Computed values

crystal, space group, case, functional, remark, result
orthorhombic strontium nickelate, Pnma, -, DFT-r2SCAN, -, cell parameter a 5.322 Å; cell parameter along the b axis 7.589 Å; unit cell dimension c 5.381 Å; ρ_calc 5.940 g/cm^3; avg. NN distance rNN 2.021 Å; shortest interatomic contact 1.908 Å
Ag5In2Sn, Pmmm, "neutral Ag vacancy (site 3 of 4), 32-atom cell, from the pure elements", r²SCAN+SOC, doubtful: it includes the strain energy of another functional's geometry, formation energy E_f 0.34 eV
hexagonal Al₃Ga₂PdLi₃, P-62m, -, BEEF-vdW, -, DOS within ~0.4 eV of EF 0.297 states/eV per atom
monoclinic Nb₂NaScO₇, C2, -, LDA+U, doubtful, directional harmonic mean hole mass ⟨1/mh*⟩⁻¹ 3.032 m₀